Simulation summary

With ωB97M-V/SMD//B3LYP-D4, we obtain for the aqueous oxidation of the Si-H bond of Si(OH)3-H by H2O2 (3 further explicit waters, etchant at 1 mol/L, an alternative to the lowest path found, multistep oxidation) (remark: this method missed its lab check; probably too high, as this functional overestimates saddles with a long O-O bond) a Gibbs energy barrier at 25 °C (largest rise from the reactants or any minimum reached first) of 134.5 kJ/mol. Calculations on the reaction RuCp2 → Ru(C5H5)* + C5H5* (RuCp2 = bis(cyclopentadienyl)ruthenium) on amorphous HfO2 film surface with an areal OH density of 6.7/nm² (1.19 nm² cell) with optB88-vdW//r2SCAN+rVV10 (remark: not checked against measurements; one patch of a glass that a learned potential made) yield a reaction energy (from the separated reactants to the adsorbed products) of 0.85 eV. Calculations on a free-standing α-Al2O3(0001) slab (corundum, R-3c) with 8 cation layers (indexed on a 4.8 × 4.8 × 13.0 Å cell, with 1 HCl taken up on each face per 20 Å² cell) with one-shot HSE06 on r2SCAN+rVV10 orbitals and geometries (remark: not checked against measurements; sensitive to the arrangement of H; the k-mesh can miss a band edge) yield an ionisation energy (mean of both faces) of 9.50 eV, an electron affinity (mean of both faces) of 2.47 eV and a theoretical band gap (counting any surface states) of 7.03 eV. With r2SCAN ΔSCF, we obtain for an O atom (of a hydroxyl; neighbours Zn at 2.08 Å (which has 4 O), Zn at 2.08 Å (4 O), Zn at 2.23 Å (4 O); H at 0.971 Å; 0.97 Å from the defect) at interstitial H (charge +1; as a hydroxyl; nearest metals Zn at 2.5 Å, Zn at 2.6 Å, Zn at 2.6 Å, Zn at 2.7 Å and Zn at 2.7 Å) in amorphous In-Zn-O with In:Zn = 1:1 (remark: a learned potential made the glass; the structure isn't a minimum in HSE06; includes a lasting rearrangement of the glass; without the cell's charged background, about 0.2 eV higher per unit of positive charge) a core-level O 1s binding-energy shift (relative to its element's mean in the defect-free film) of 2.00 eV. Calculations on Mg/Ta co-substituted wurtzite AlN with cation-site fractions of 25% Mg and 12.5% Ta ((0001) film at +1% biaxial strain, one quasi-random Al30Mg12Ta6N48 cell, uniform polarization reversal through the layered hexagonal structure) with r2SCAN meta-GGA (remark: the same calculation in r2SCAN+rVV10 missed its lab check; real films switch at far lower fields) yield an intrinsic coercive field from the path's steepest slope (forward) of 17.6 MV/cm and an intrinsic coercive field from the path's steepest slope (backward) of 16.4 MV/cm. Calculations on Cl at the coincidence interface of Ru(0001) with Al-terminated α-Al2O3(0001) (most stable site, one solute atom per 0.76 nm², matched at 3:1 surface cells, rotated by 30°, Al2O3 strained by -1.6% and -1.6%) with r2SCAN meta-GGA (remark: an idealized interface, with no sites tried inside the Al2O3; a lower structure may exist) yield a shortest Cl-Ru distance from the solute of 2.40 Å, a shortest Cl-O distance from the solute of 2.63 Å, a shortest Cl-Al distance from the solute of 2.80 Å, a Bader charge of the Cl solute of -0.52 e, a Hirshfeld magnetic moment of the Cl solute of 0.00 μB and a Voronoi volume of the Cl solute of 14.1 Å³. With RPA@PBEsol//r2SCAN+rVV10, we obtain for HCl adsorbed on the clean p(2×2) Si0.5Ge0.5(100) surface with buckled dimers (coverage 0.82 per nm², intact) (remark: not checked against measurements; one random arrangement of the alloy; at best metastable, as a reacted form is lower in r2SCAN+rVV10) an adsorption energy (negative if bound) of -0.25 eV. Calculations on hydrogen interstitial near the heterointerface of an amorphous SiO2 film on amorphous InGaZnO4 (0.6 Å into the amorphous InGaZnO4 from interface 2, bonded to 1 O at charge +1, bonded to 1 O at charge -1, Fermi level at the VBM of amorphous InGaZnO4, against H2 molecules) with HISS (remark: one site in one model; probably a metastable form; not checked against measurements) yield a formation energy (charge 0) of 2.41 eV.